DFT results

r2SCAN gives interstitial O near the interface of SiO2 on the polar faces of 4H-SiC (7.2 Å into the 4H-SiC from interface 1, the Si face, (0001), of 4H-SiC against SiO2, bonded to 1 C + 2 Si at charge +2, bonded to 4 Si at charge -2) (remark: one site in one model; one charge is only metastable; the same calculation in HSE06 missed its lab check) a 0/-1 trap level above the valence band edge of 4H-SiC of 3.52 eV.